Calculated properties

At the r2SCAN+rVV10 level, the (1 1 -2) surface plane of BiCuO2 [P21/m, No. 11] (BiO termination above CuO, from the bulk band edges) shows an E_vac − E_VBM of 4.55 eV.
According to DFT (r2SCAN), the (2 0 -1) surface plane of Ca3Ga2Ge4O14 (calcium gallogermanate) [C2, No. 5] (O termination above Ge, from the bulk band edges) has a CBM depth below vacuum of 3.52 eV.